Calculated properties

At the r²SCAN level, a neutral Sn vacancy (next to 1 Ge and 3 Sn) in SnGe3 in P1 (24-atom cell, Sn-rich) shows a ΔEf of 1.10 eV.
At the PET-MAD-S 1.6 (machine-learned potential) level, neutral Ge_Si in MoGeSi in I4mm (27-atom supercell, referenced to the pure elements) shows a ΔEf of 0.57 eV.
At the LAK level, neutral Vac_O in stishovite (silica) in P4_2/mnm (supercell of 24 atoms, under silicon-rich conditions) (remark: doubtful: it includes the strain energy of another functional's geometry) shows a ΔEf of 2.68 eV.
At the PBEsol level, a neutral Nb vacancy in Ta2NbN3 in P-6 (36-atom cell, from the pure elements) shows a ΔEf of 4.31 eV.
According to PBE, a neutral Si vacancy (next to 5 Si and 5 Ti) in Ti3MoSi8 in C222 (36-atom cell, from the pure elements) (remark: doubtful: it includes the strain energy of another functional's geometry) has a ΔEf of 2.22 eV.
According to r²SCAN, neutral Zn_i in ZnHf3N in Cmcm (30-atom supercell, referenced to the pure elements) has a ΔEf of 3.08 eV.
At the r2SCAN+D4 level, a neutral S interstitial in Cd5S4Se in R3m (30-atom cell, from the pure elements) shows a ΔEf of 1.37 eV.
At the r²SCAN level, neutral Vac_Se in Cd4S3Se in Pmm2 (32-atom supercell, referenced to the pure elements) shows a ΔEf of 3.03 eV.
At the PET-MAD-S 1.6 (machine-learned potential) level, neutral Mg_Zn (next to 1 S and 3 Se) in Zn2Mg2S3Se in P3m1 (32-atom supercell, referenced to the pure elements) shows a ΔEf of -1.09 eV.
At the AM05 level, neutral Vac_H in potassium hexahydridoplatinate (K2PtH6) in Fm-3m (36-atom supercell, referenced to the pure elements) shows a ΔEf of 1.57 eV.
According to PBEsol, neutral Vac_O (site 1 of 2) in lanthanum yttrium oxide (LaYO3) in R32 (40-atom supercell, referenced to the pure elements) has a ΔEf of 6.65 eV.
According to revPBE, a neutral As vacancy in B2AsSb in R3m (28-atom cell, from the pure elements) (remark: doubtful: it includes the strain energy of another functional's geometry) has a ΔEf of 5.31 eV.
At the PBE level, a neutral Nb-on-In antisite in NbIn3N4 in Pm-3m (32-atom cell, from the pure elements) (remark: doubtful: it includes the strain energy of another functional's geometry) shows a ΔEf of -3.53 eV.
According to PBE, neutral Vac_Si (next to 3 Mo, 5 Si and 2 W) in MoW3Si8 in Cmmm (36-atom supercell, referenced to the pure elements) has a ΔEf of 2.53 eV.
According to PBE, a neutral Sb-on-Te antisite (next to 3 Ge and 3 Sb) in a sheet of GeSb2Te4 (28-atom cell, from the pure elements) has a ΔEf of 0.48 eV.
At the LDA level, neutral Vac_Ca in C15 Al2Ca in Fd-3m (supercell of 24 atoms, under aluminum-rich conditions) (remark: doubtful) shows a ΔEf of 1.14 eV.
According to PBEsol, neutral Zn_i in Zn2SSe in P3m1 (36-atom supercell, referenced to the pure elements) has a ΔEf of 2.64 eV.
At the PBE level, neutral In_Cu in Al3InCu2 in Fmm2 (36-atom supercell, referenced to the pure elements) (remark: doubtful) shows a ΔEf of 1.53 eV.
According to SevenNet-l3i5+D3(BJ) (machine-learned potential), neutral Vac_In (next to 4 P) in In3P2As in I-4m2 (30-atom supercell, referenced to the pure elements) has a ΔEf of 2.92 eV.
According to r²SCAN, neutral Vac_O (next to 1 Ge, 1 Hf and 1 Ti) in TiHfGe2O8 in Immm (36-atom supercell, referenced to the pure elements) has a ΔEf of 5.12 eV.
According to PBEsol, neutral Vac_Hg in HgBa in Pm-3m (supercell of 32 atoms, under barium-rich conditions) has a ΔEf of 0.14 eV.
According to PBEsol, neutral Vac_Hf in ZrHfGeSiO8 in I-4 (48-atom supercell, referenced to the pure elements) has a ΔEf of 17.73 eV.
At the PBEsol level, neutral Vac_Si (site 2 of 3) in Ge2Si5C in Pmm2 (32-atom supercell, referenced to the pure elements) shows a ΔEf of 1.81 eV.
At the LDA level, neutral O_i in tin monoxide (SnO) in Pmn2_1 ((010) biaxial strain ε = +2.4%, 32-atom cell, Sn-rich limit) (remark: doubtful: it includes the strain energy of another functional's geometry) shows a ΔEf of 1.37 eV.
According to MACE-MPA-0+D3(BJ) (machine-learned potential), neutral Vac_O (site 4 of 4) in Zr3HfO8 in P-4m2 (48-atom supercell, referenced to the pure elements) has a ΔEf of 4.76 eV.
According to SevenNet-0 (machine-learned potential), a neutral La vacancy in LaBeSbO in P4/nmm (32-atom cell, from the pure elements) has a ΔEf of 6.18 eV.
According to PBEsol, a neutral Al-on-In antisite (next to 4 P) in In3Al3P4As2 in Cm (36-atom cell, from the pure elements) has a ΔEf of -0.73 eV.
At the MACE-MPA-0 (machine-learned potential) level, a neutral Si-on-Ni antisite (site 3 of 3) in PtNi3Si4 in Pm (32-atom cell, from the pure elements) shows a ΔEf of 2.36 eV.
At the r²SCAN level, neutral O_i in rutile titanium dioxide (supercell of 24 atoms, under oxygen-rich conditions) shows a ΔEf of 2.10 eV.
According to MACE-MPA-0 (machine-learned potential), a neutral Lu vacancy in Lu2CdSe4 in Fd-3m (28-atom cell, from the pure elements) has a ΔEf of 6.86 eV.
At the MACE-MPA-0+D3(BJ) (machine-learned potential) level, neutral Mg_i in HfMg4N4 in P-43m (36-atom supercell, referenced to the pure elements) shows a ΔEf of -1.70 eV.
At the AM05 level, neutral Vac_In (next to 3 As and 1 Sb) in GaIn3As2Sb2 in R3m (32-atom supercell, referenced to the pure elements) (remark: doubtful: it includes the strain energy of another functional's geometry) shows a ΔEf of 2.99 eV.